a-InGaZnO4 (cooling rate 270 K/ps), O atom (bonded to 1 In, 1 Ga and 2 Zn; 2.77 Å from the defect) at an O vacancy (charge 0; the missing O was bonded to 1 In and 2 Zn; nearest metals Zn at 1.4 Å, In at 1.7 Å, Zn at 1.8 Å, In at 3.2 Å and Zn at 3.5 Å) | HSE06 on r2SCAN geometries (remark: such values missed their lab check; a learned potential made the glass; the structure isn't a minimum in HSE06) | ¹⁷O NMR quadrupolar coupling parameter C_Q: 2.72 MHz